Simulation summary

According to r2SCAN+rVV10, the reaction P-O + H2S → P-SH + H-O of one molecule with one P-O bond in borophosphosilicate glass with a 3:2:14 molar ratio of boron to phosphorus to silicon (model composition Si₂₈B₆P₄O₇₅) (at a single typical bond 1.59 Å long, where the attacked phosphorus has 4 P–O bonds and the leaving oxygen has 1 O–P and 1 O–Si bonds 129° apart) (remark: the glass is a bond-switching model; the highest of 2 saddles; a higher saddle may lie on the way) has a calculated gap of the cell at Γ (at the transition state) of 5.25 eV.
According to PBE0-D3(BJ) on r2SCAN+rVV10 geometries, the reaction Si-O + NH3 → Si-NH2 + H-O of one molecule with one Si-O bond in glassy Zn₂SiO₄ (at one typical 1.64 Å bond of the attacked SiO4 unit, leaving O shared by 1 Si and 2 Zn, its other bonds at 121° and 125° to this one) (remark: a learned potential made the glass) has a calculated gap of the cell at Γ (before the molecule comes) of 4.85 eV, a calculated gap of the cell at Γ (with the molecule beside it, before it reacts) of 4.89 eV and a calculated gap of the cell at Γ (in the product) of 4.94 eV.
According to PBE0-D3(BJ) on r2SCAN+rVV10 geometries, the reaction Si-O + H2 → Si-H + H-O of one molecule with one Si-O bond in amorphous Al2SiO5 (at one 1.61 Å bond picked for a low product, with the attacked Si bonded to 4 O, and the leaving O to 1 Si and 1 Al at an angle of 113° to the bond) (remark: a learned potential made the glass) has a calculated gap of the cell at Γ (before the molecule comes) of 6.62 eV, a calculated gap of the cell at Γ (with the molecule beside it, before it reacts) of 6.76 eV and a calculated gap of the cell at Γ (in the product) of 6.80 eV.
According to r2SCAN+rVV10, the reaction Ta-O + H2S → Ta-SH + H-O of one molecule with one Ta-O bond in glassy Ta₂O₅ (for one 1.94 Å Ta–O bond selected for low product energy, attacked Ta coordinated by 6 O, leaving O by 2 Ta, Ta–O–Ta angle 133°) (remark: a learned potential made the glass; the attacked bond doesn't fully break) has a calculated gap of the cell at Γ (in the product) of 2.73 eV.
According to r2SCAN+rVV10, the reaction Si-O + H2 → Si-H + H-O of one molecule with one Si-O bond in glassy ZrSiO₄ (at a typical Si–O–Si linkage of 120°, breaking bond 1.64 Å, target Si bonded to 4 O, leaving O to 2 Si) (remark: a learned potential made the glass; the highest of 2 saddles) has a calculated gap of the cell at Γ (at the transition state) of 3.51 eV.
At the PBE0-D3(BJ) on r2SCAN+rVV10 geometries level, the reaction Si-O + HBr → Si-Br + H-O of one molecule with one Si-O bond in 7 at.% F-doped silica glass (SiOF) modeled as Si₃₆F₈O₆₈ (at a typical Si–O–Si linkage of 150°, breaking bond 1.62 Å, target Si bonded to 4 O, leaving O to 2 Si) (remark: the glass is a bond-switching model) shows a calculated gap of the cell at Γ (before the molecule comes) of 8.47 eV, a calculated gap of the cell at Γ (with the molecule beside it, before it reacts) of 7.27 eV, a calculated gap of the cell at Γ (at the transition state) of 6.72 eV and a calculated gap of the cell at Γ (in the product) of 7.22 eV.
At the r2SCAN+rVV10 level, the reaction Ga-O + CH3OH → Ga-OCH3 + H-O of one molecule with one Ga-O bond in glassy InGaZnO₄ (single site chosen for a low-energy product: bond length 1.84 Å, Ga under attack bound to 4 O, departing O bound to 2 Ga and 1 Zn with angles of 111° and 123° to that bond) (remark: a learned potential made the glass) shows a calculated gap of the cell at Γ (before the molecule comes) of 1.43 eV, a calculated gap of the cell at Γ (with the molecule beside it, before it reacts) of 1.54 eV, a calculated gap of the cell at Γ (at the transition state) of 1.47 eV and a calculated gap of the cell at Γ (in the product) of 1.56 eV.
At the PBE0-D3(BJ) on r2SCAN+rVV10 geometries level, the reaction Si-O + HBr → Si-Br + H-O of one molecule with one Si-O bond in amorphous carbon-doped silicon oxide (SiCOH) with a methyl/Si molar ratio of one third (represented by Si₃₀C₁₀O₅₅H₃₀) (attack at the Si of one SiO3C1 unit, 1.65 Å bond picked for low saddle-point energy, leaving O shared by 2 Si with a bridging angle of 122°) (remark: the glass is a bond-switching model) shows a calculated gap of the cell at Γ (before the molecule comes) of 8.08 eV, a calculated gap of the cell at Γ (with the molecule beside it, before it reacts) of 7.44 eV, a calculated gap of the cell at Γ (at the transition state) of 6.97 eV and a calculated gap of the cell at Γ (in the product) of 8.01 eV.
According to PBE0-D3(BJ) on r2SCAN+rVV10 geometries, the reaction Si-O + CH3OH → Si-OCH3 + H-O of one molecule with one Si-O bond in carbon-doped oxide (SiCOH) with one CH3 per Si (amorphous Si₂₂C₂₂O₃₃H₆₆ model) (for one 1.63 Å Si–O bond selected for low product energy, attacked Si coordinated by 4 O, leaving O by 2 Si, Si–O–Si angle 128°) (remark: the glass is a bond-switching model) has a calculated gap of the cell at Γ (before the molecule comes) of 7.60 eV, a calculated gap of the cell at Γ (with the molecule beside it, before it reacts) of 7.06 eV, a calculated gap of the cell at Γ (at the transition state) of 7.66 eV and a calculated gap of the cell at Γ (in the product) of 7.70 eV.
According to PBE0-D3(BJ) on r2SCAN+rVV10 geometries, the reaction Si-N + HCl → Si-Cl + H-N of one molecule with one Si-N bond in amorphous Si₅₂N₅₆H₁₆ (a model of Si-rich SiN:H at 13 at.% H concentration) (at one 1.73 Å bond picked as typical, with the attacked Si bonded to 1 H, 2 N and 1 Si, and the leaving N to 3 Si at angles of 108° and 127° to the bond) (remark: the glass is a bond-switching model; the highest of 2 saddles; the attacked bond doesn't fully break; a higher saddle may lie on the way) has a calculated gap of the cell at Γ (at the transition state) of 4.00 eV.
According to PBE0-D3(BJ) on r2SCAN+rVV10 geometries, the reaction Si-C + CH3OH → Si-OCH3 + H-C of one molecule with one Si-C bond in amorphous SiBCN (hydrogen content 8 at.%, cell composition Si₂₈B₂₄N₅₄C₈H₁₀) (for one representative 1.81 Å Si–C bond, attacked Si coordinated by 2 N and 2 C, leaving C by 2 B and 2 Si, at 81°, 104° and 132° to the breaking bond) (remark: the glass is a bond-switching model; this glass's gap and easiest reactions may be those of defects) has a calculated gap of the cell at Γ (before the molecule comes) of 4.30 eV and a calculated gap of the cell at Γ (with the molecule beside it, before it reacts) of 4.29 eV.